DFT results

interstitial hydrogen in amorphous indium tin oxide (In:Sn = 5:1), EF − E_CBM = 0, Δμ = 0 with respect to ½H2
functional: HISS
remark: a learned potential made the glass; not checked against measurements
standard deviation over samples of the formation energy at the most stable site (charge +1): 0.07 eV
standard deviation over samples of the formation energy at the most stable site (charge -1, counting only the hydride at -1): 0.30 eV